* CaLaNiTaO6 (P2_1): r²SCAN+U ρ_calc 6.97 g/cm3, signed distance to the hull of all other phases (positive above) -11 meV atom⁻¹
* copper aluminum antimonide Cu24Al7Sb (Imm2), (101) surface plane: r2SCAN γ_surf 1.4 J m⁻²